When GeNi2O4 (cubic, Fd-3m) is measured, the ordered moment is 2.2 μB (for Ni, 4.2 K). Calculations on tetragonal GeNi2O4 [I-42m] with DFT (PBEsol) yield a maximum site-projected spin moment of 1.544 Bohr magnetons.

With r2SCAN meta-GGA, we obtain for orthorhombic Zr2WVO8 [Cmmm] (biaxial ε∥ = -0.5%, (001) plane) a volume per atom of 12.0 A^3/atom.

With MACE-MPA-0 (machine-learned potential), we obtain for orthorhombic MgZn2Se3 [Imm2] an isotropic shear modulus μ (Hill approximation) of 22.06 GPa, an E_Hill of 58.05 GPa, a ν (Hill average) of 0.316, a polycrystalline longitudinal elastic wave velocity vl of 4.331 km/s, a shear sound speed (polycrystalline) of 2.248 km/s and a θD^el of 256.7 K.

With DFT (PBE), we obtain for trigonal SrSnMoO6 [P312] a me* of 0.79 m_e.